Calculated properties

When U$_{2}$Co$_{3}$Si in P6$_{3}$/mmc is calculated with PBEsol+SOC, the D(E) averaged from about 0.4 eV below to about 0.4 eV above E$_{F}$ is 1.610 states/eV per atom, the highest spin moment of any atom is 0.137 Bohr magnetons and the maximum magnitude of the site-projected orbital moment is 0.087 Bohr magnetons.

When Fe$_{5}$Pt$_{6}$Pd in Cmmm (spins ferromagnetic) is calculated with r2SCAN, the D(E) averaged from about 0.4 eV below to about 0.4 eV above E$_{F}$ is 0.642 states/eV per atom, the DOS spin polarization near E$_{F}$ is -45.61 % and the highest spin moment of any atom is 3.303 Bohr magnetons.

We ran LAK on Ti$_{3}$W$_{3}$Al$_{2}$C$_{4}$ in P3m1 and found that its D(E) averaged from about 0.4 eV below to about 0.4 eV above E$_{F}$ is 0.367 states/eV per atom.

When InSnBi in Pnma (+1% biaxial strain in the (010) plane) is calculated with OFR2, the D(E) averaged from about 0.4 eV below to about 0.4 eV above E$_{F}$ is 0.554 states/eV per atom.

We ran GFN1-xTB (tight binding) on Pt3ZrTeSe7 in P3m1 (+3% uniaxial strain along [11-20]) and found that its D(E) averaged from about 0.4 eV below to about 0.4 eV above E$_{F}$ is 0.568 states/eV per atom.

We ran LDA on NbSn$_{2}$ in Fddd and found that its D(E) averaged from about 0.4 eV below to about 0.4 eV above E$_{F}$ is 0.537 states/eV per atom.

When CoPtAgAl$_{3}$ in I4/mmm is calculated with LDA, the D(E) averaged from about 0.4 eV below to about 0.4 eV above E$_{F}$ is 0.462 states/eV per atom, the DOS spin polarization near E$_{F}$ is -11.35 % and the highest spin moment of any atom is 0.546 Bohr magnetons.

We ran r2SCAN+D3(BJ) on TaWSSe$_{3}$ in P$\bar{3}$m1 and found that its D(E) averaged from about 0.4 eV below to about 0.4 eV above E$_{F}$ is 0.316 states/eV per atom.

We ran r2SCAN+D3(BJ) on ZrTi4Se10 in P-3m1 (at 2 GPa) and found that its D(E) averaged from about 0.4 eV below to about 0.4 eV above E$_{F}$ is 0.298 states/eV per atom.

We ran PBEsol on V$_{2}$Ti$_{4}$C$_{3}$N$_{3}$ in P3m1 (remark: doubtful: two programs disagree under PBEsol) and found that its D(E) averaged from about 0.4 eV below to about 0.4 eV above E$_{F}$ is 0.753 states/eV per atom and its highest spin moment of any atom is 0.289 Bohr magnetons.

We ran PBEsol on La$_{3}$Rh$_{4}$Ge$_{4}$ in Immm (+3% biaxial strain in the (001) plane, other dimensions held) and found that its D(E) averaged from about 0.4 eV below to about 0.4 eV above E$_{F}$ is 0.635 states/eV per atom, its ΔE vs. the undeformed cell is 27.45 meV atom⁻¹ and its mean in-plane stress σ$_{∥}$ (positive = tensile) is 6.932 GPa.

We ran PBEsol on AgTiSnS$_{4}$ in Imma (+2% uniaxial strain along [001]) and found that its D(E) averaged from about 0.4 eV below to about 0.4 eV above E$_{F}$ is 0.323 states/eV per atom, its ΔE vs. the undeformed cell is 1.400 meV atom⁻¹ and its uniaxial stress (tension positive) is 1.144 GPa.

We ran r2SCAN+rVV10 on Zr$_{4}$NiPd$_{3}$Sn$_{4}$ in Fmm2 and found that its D(E) averaged from about 0.4 eV below to about 0.4 eV above E$_{F}$ is 0.788 states/eV per atom.

We ran PBEsol on SnHg$_{2}$Zn$_{3}$Se$_{6}$ in C2 and found that its D(E) averaged from about 0.4 eV below to about 0.4 eV above E$_{F}$ is 0.165 states/eV per atom.

We ran r2SCAN on Hf2ZrNbO8 in C2/m and found that its D(E) averaged from about 0.4 eV below to about 0.4 eV above E$_{F}$ is 0.447 states/eV per atom.

We ran r2SCAN on ordered Sn$_{3}$Te$_{0.5}$Se$_{0.5}$ in Pmm2 (remark: doubtful) and found that its D(E) averaged from about 0.4 eV below to about 0.4 eV above E$_{F}$ is 0.380 states/eV per atom.

When CaLa$_{3}$Ni$_{2}$Si$_{2}$ in P1 (on the lattice of CaLa3Pt2Si2) is calculated with r2SCAN, the D(E) averaged from about 0.4 eV below to about 0.4 eV above E$_{F}$ is 0.805 states/eV per atom.

When Pd$_{5}$As in C2/m is calculated with r2SCAN, the D(E) averaged from about 0.4 eV below to about 0.4 eV above E$_{F}$ is 0.597 states/eV per atom.

When Co$_{6}$Fe$_{3}$Al$_{2}$In in Immm (-0.75% uniaxial strain along [100]) is calculated with PBEsol, the D(E) averaged from about 0.4 eV below to about 0.4 eV above E$_{F}$ is 0.500 states/eV per atom, the DOS spin polarization near E$_{F}$ is -11.68 %, the highest spin moment of any atom is 2.782 Bohr magnetons, the ΔE vs. the undeformed cell is 0.555 meV atom⁻¹ and the uniaxial stress (tension positive) is -1.926 GPa.

We ran r2SCAN on Ir3Rh3Pt2Al8 in C2/m and found that its D(E) averaged from about 0.4 eV below to about 0.4 eV above E$_{F}$ is 0.258 states/eV per atom and its energy per atom referenced to the Fmm2-ordered phase with 57% unlike pairs is -5.344 meV atom⁻¹.

When Nb$_{6}$MoPd in Cmmm is calculated with PBEsol, the D(E) averaged from about 0.4 eV below to about 0.4 eV above E$_{F}$ is 0.825 states/eV per atom and the relative energy E$_{rel}$ (reference: I4/mmm ordering) is -29.30 meV atom⁻¹.

When AgGe2Te3 in C2/c is calculated with mBEEF, the D(E) averaged from about 0.4 eV below to about 0.4 eV above E$_{F}$ is 0.444 states/eV per atom.

When Rh$_{4}$AuMg$_{3}$ in I4/mmm is calculated with PBEsol, the D(E) averaged from about 0.4 eV below to about 0.4 eV above E$_{F}$ is 0.753 states/eV per atom and the relative energy E$_{rel}$ (reference: P4/mmm ordering) is -26.08 meV atom⁻¹.

When Eu$_{2}$Rh$_{2}$Al$_{8}$SiGe$_{3}$ in I4mm (at 8 GPa) is calculated with PBEsol, the D(E) averaged from about 0.4 eV below to about 0.4 eV above E$_{F}$ is 0.569 states/eV per atom and the highest spin moment of any atom is 6.501 Bohr magnetons.

We ran rVV10 on C$_{26}$H$_{12}$Cl$_{4}$GaS$_{14}$ in P2$_{1}$/m (remark: doubtful: the average over energy may be far from the value at the Fermi level itself, and can even change the other way) and found that its D(E) averaged from about 0.4 eV below to about 0.4 eV above E$_{F}$ is 0.056 states/eV per atom.

When Ni$_{2}$Ge (dinickel germanide) in Pnma is calculated with MS1, the D(E) averaged from about 0.4 eV below to about 0.4 eV above E$_{F}$ is 0.448 states/eV per atom.

We ran PBEsol on Mo$_{3}$IrPtAl$_{3}$ in P3 (P3 order with 50% unlike pairs) and found that its D(E) averaged from about 0.4 eV below to about 0.4 eV above E$_{F}$ is 0.808 states/eV per atom and its relative energy E$_{rel}$ (reference: R3 ordering) is -4.279 meV atom⁻¹.

We ran GFN1-xTB (tight binding) on NbS$_{2}$ (niobium disulfide) in P$\bar{6}$m2 (remark: doubtful: it relaxed to a cell whose proportions differ from the given one's by over 8%) and found that its D(E) averaged from about 0.4 eV below to about 0.4 eV above E$_{F}$ is 1.008 states/eV per atom.

When TaMo$_{3}$Se$_{6}$Te$_{2}$ in Cm (+2% uniaxial strain along [100], other dimensions held) is calculated with HISS, the D(E) averaged from about 0.4 eV below to about 0.4 eV above E$_{F}$ is 0.280 states/eV per atom.

When Co2Ga2S5 in P63/mmc is calculated with MS-B86bl, the D(E) averaged from about 0.4 eV below to about 0.4 eV above E$_{F}$ is 0.222 states/eV per atom, the DOS spin polarization near E$_{F}$ is 85.84 % and the highest spin moment of any atom is 1.062 Bohr magnetons.

When HfZr$_{4}$Se$_{5}$Te$_{5}$ in P3m1 is calculated with LDA, the D(E) averaged from about 0.4 eV below to about 0.4 eV above E$_{F}$ is 0.293 states/eV per atom.

We ran rev-vdW-DF2 on MoTi$_{3}$S$_{4}$Se$_{4}$ in P3m1 (on the lattice of MoSn3S4Se4) and found that its D(E) averaged from about 0.4 eV below to about 0.4 eV above E$_{F}$ is 0.598 states/eV per atom.